Simulation summary

With LAK on r2SCAN geometries, we obtain for an In atom (bonded to 5 O at 2.12 to 2.36 Å) in a-InGaZnO (In:Ga:Zn = 4:2:3) (defect-free, quenched sample 5) (remark: such values missed their lab check, which had only other elements; a learned potential made the glass) a quadrupole coupling constant C_Q of ¹¹⁵In of 265 MHz. Calculations on an In atom (bonded to 5 O and 1 H; to 6 O without the defect; 1.99 Å from the defect) at an O vacancy holding two H (charge +2; as one H on metal and a hydroxyl; the missing O was bonded to 3 In and 1 Zn; nearest metals In at 2.1 Å, In at 2.1 Å, In at 2.6 Å, Zn at 2.7 Å and Ga at 3.2 Å) in amorphous InGaZnO4 (cooled at 3 K/ps) with r2SCAN meta-GGA (remark: such values missed their lab check, which had only other elements; a learned potential made the glass) yield a quadrupole coupling constant C_Q of ¹¹⁵In of -136 MHz and a quadrupolar asymmetry parameter ηQ of 0.53.